1. Sc2S2Se (Immm), Ti substituting for Sc, 1 in 18: PBE0 total magnetization of the cell 1 μ_B, maximum local spin moment 0.866 μ_B
2. Mg5Ni3O8 (R-3m), neutral magnesium-site vacancy (site 1 of 3), 32-atom cell: PBEsol+SOC total magnetization of the cell 10 μ_B, maximum local spin moment 1.498 μ_B, magnitude of the largest atomic orbital magnetic moment 0.144 μ_B
3. Sc3In3Ga2N8 (C2/m), neutral indium-site vacancy (site 2 of 2), 48-atom cell: r²SCAN+D3(BJ)-ATM total magnetization of the cell 2.97 μ_B, maximum local spin moment 0.393 μ_B
4. beta-zinc molybdate, substitutional magnesium on the molybdenum site, 1 in 4: DFT-r2SCAN total magnetization of the cell 4 μ_B, maximum local spin moment 0.869 μ_B
5. CaAl2O4 (monocalcium aluminate) (P21/m), substitutional platinum on the aluminum site (site 2 of 2), 12.5% Pt: r²SCAN+D3(BJ) total magnetization of the cell 1 μ_B, maximum local spin moment 0.546 μ_B
6. Ba2LaRuO6 (P-1), substitutional selenium on the oxygen site (site 3 of 3), 1 in 24: DFT-r2SCAN (remark: not the ground state; doubtful: two programs disagree under PBEsol) total magnetization of the cell 12 μ_B
7. LiMgFeO3 (C2), neutral Li vacancy, 36-atom cell: DFT-r2SCAN total magnetization of the cell 1 μ_B, maximum local spin moment 3.972 μ_B
8. Sn6SiO8 (I-4m2), substitutional sodium on the tin site, 1 in 12: DFT-PBEsol (remark: doubtful: the moment doesn't fit the electron count, so bands are partly filled on this k-mesh) total magnetization of the cell 0.518 μ_B, maximum local spin moment 0.043 μ_B